DFT results

Task: estimate the DFT (PBEsol) result for adsorbed Ag cluster of size n = 6 on Si(111) whose top Si atoms each carry one H (lowest form found, unreacted with the surface) (remark: the same calculation in r2SCAN+rVV10 missed its lab check; a larger cell may hold a lower, longer shape; rests on an intact structure that is metastable against reacting with the surface).
Answer: island binding energy per atom with respect to well-separated adatoms (> 0 if bound) 0.96 eV, detachment energy of one atom to an isolated adatom 1.60 eV, energy per atom relative to the bulk metal 1.20 eV, mean adsorption energy per atom relative to free atoms (positive = exothermic) 1.89 eV, energy to split into supported clusters of 4 and 2 atoms 1.86 eV and energy to split into supported clusters of 3 and 3 atoms 1.86 eV